Computed values

At the HSE06@PBE level, Ga substituting for Zn in MgZnCl4 (C2/m) (25% Ga) shows a theoretical max. energy gap near E_F of 2.969 eV, a theoretical energy separation between the highest filled and lowest empty states of 1.039 eV, a net spin magnetisation per cell of 1 μB and a largest local magnetic moment (spin contribution) of 0.340 μB.